Simulation summary

clean (110) surface of RuO₂, etch step *OH + *OH → *O + H2O(g) (H2O forming from OH and a neighbouring OH; once the site has reacted with 2 HCl), 1.18 nm² cell | rev-vdW-DF2//r2SCAN+rVV10 (remark: not checked against measurements; a better way to the gas may need less; its electronic state is in doubt; r2SCAN+rVV10's magnetism here may be an artefact) | energy change on desorption of the gaseous product: 1.89 eV
CHCCHCH(O)CCHC* → CHCCH(O)CHCCH* + C* on Rh(100) | rev-vdW-DF2 | C···C distance in the TS, breaking bond: 1.65 Å | magnitude of the TS imaginary frequency with the slab atoms held fixed: 206 cm-1 | Q_ads^TS (Bader, net): -1.41 e | E_ZPE(TS) − E_ZPE(IS): -0.10 eV
monoclinic HfO₂, (C_{O} + Sc_{Hf}) complex, in its lowest form at each charge | hybrid DFT (HSE06) (remark: not checked against measurements) | formation energy change ΔE_form at the VBM for defect charge +3 and a -1.5% hydrostatic change in cell volume: 69 meV | formation energy change ΔE_form at the VBM for defect charge +3 and a +1.5% hydrostatic change in cell volume: -118 meV | change in defect formation energy at +2% biaxial strain in the (001) plane for charge state +3, with the Fermi level at the VBM: -276 meV | ΔE_f (q = +3, E_F = E_VBM) at -1% strain under uniaxial stress along [100]: -30 meV | ΔE_f (q = +3, E_F = E_VBM) at +1% strain under uniaxial stress along [100]: 13 meV
interstitial C near the interface of SiO2 on the polar faces of 4H-SiC (model 3), 3.6 Å into the 4H-SiC from interface 2, the C face, (000-1), of 4H-SiC against SiO2, bonded to 1 C + 3 Si at charge +2, bonded to 1 C + 3 Si at charge -2 | hybrid DFT (HSE06) (remark: one site in one model; its depth differs with its charge) | total spin magnetisation in charge state -2: 0.00 μ_B | shortest bond distance from the C atom, to a neighboring C, charge state -2: 1.561 Å | IAO charge of the C atom, charge state -2: -0.76 e
amorphous InGaZnO_x (In/Ga/Zn molar ratio 4/2/3), In atom (with a share of the trapped electrons; neighbours O at 2.13, 2.23, 2.25 and 2.27 Å; nearest metal Zn at 2.78 Å; 1.54 Å from the defect) at an O vacancy with one H 2.2 Å away (charge -1; as H on metal; the missing O was bonded to 2 In and 2 Ga; the metals nearest to the vacant site are In at 1.5 Å, Zn at 1.7 Å, In at 2.3 Å, Ga at 2.8 Å and Ga at 3.7 Å) | LAK on r2SCAN geometries (remark: such values missed their lab check, which had only other elements; a learned potential made the glass; metals trap two of the electrons, and in HSE06 such forms are almost never as stable as charge +1) | indium-115 quadrupolar coupling C_Q: 247 MHz | quadrupolar asymmetry parameter η_Q: 0.07
bilayer of GaSe-type Ga2SSe (S-Ga-Ga-Se from the bottom) on PtSe2 in AbC CbbC stacking, sites lettered from the bottom, anions in capitals, strained to a common lattice | r2SCAN+rVV10 (remark: not checked against measurements) | energy relative to AbC AccA stacking: 75.28 meV per unit cell | interlayer spacing d (between the facing atomic planes): 3.856 Å | electrostatic potential difference (vacuum above minus vacuum below): 276.5 mV
a-Ga-Zn-O (cation ratio Ga:Zn = 2:1), O atom (bonded to 2 Ga and 1 Zn; 1.97 Å from the defect) at interstitial H (charge -1; as a hydroxyl; nearest metals Ga at 2.4 Å, Ga at 2.5 Å, Ga at 2.6 Å, Ga at 2.8 Å and Zn at 3.0 Å) | LAK on r2SCAN geometries (remark: such values missed their lab check; a learned potential made the glass; metals trap two of the electrons; includes a lasting rearrangement of the glass) | ¹⁷O quadrupole coupling constant (C_Q): 4.94 MHz
a 3-atom Nb cluster on bare Ge(100), with buckled dimers (p(2×2)), lowest form found, unreacted with the surface | rev-vdW-DF2 (remark: the same calculation in r2SCAN+rVV10 missed its lab check; may include a change of the surface itself; an atom lies within the surface; the program warned about an electronic state; the flat form isn't level) | E_b/n relative to isolated gas-phase atoms (positive = bound): 6.39 eV
dissociation of adsorbed N₂H₄ into 2 adsorbed NH₂ on Mo(110) at an acac precoverage of 2.3 nm⁻², 1.75 nm² cell, acac: acetylacetonate | r2SCAN+rVV10//rev-vdW-DF2 (remark: the same calculation in rev-vdW-DF2 missed its lab check on clean surfaces' barriers; the layer has a lower arrangement that the search missed; any barrier to entering the layer is left out) | TS energy vs. gas-phase reactant: -1.33 eV
interstitial hydrogen near the Si(001)/SiO₂ interface (model 2), 7.0 Å into the Si from interface 2, bonded to 2 Si at charge +1, bonded to 1 Si at charge -1 | DFT (r2SCAN) (remark: one site in one model; its depth differs with its charge; the same calculation in HSE06 missed its lab check) | thermodynamic charge-state transition energy (+1/-1) from the top of the silicon valence band: 0.54 eV
gadolinium-doped tetragonal HfO₂ (space group P42/nmc) with Gd on 12.5% of its cation sites and compensating vacancies on 3.12% of its O sites, clamped to the polar phase's (001) plane at -2% biaxial strain, in its own lowest orientation, one quasi-random Hf28Gd4O62 cell | r2SCAN+rVV10 (remark: the tetragonal cell is distorted, and is tetragonal only on average) | mean biaxial stress (tension positive): -6.2 GPa
zinc-blende CdTe, (V_{Cd} + V_{Te}) complex, charge +2, atom: Te with 1 Te at 2.81 Å and 2 Cd at 2.86 to 2.91 Å, 2.2 Å from the defect | r2SCAN ΔSCF (remark: such values missed their lab check, which had only other elements) | Te 3d initial-state CLS vs. defect-free bulk: 0.95 eV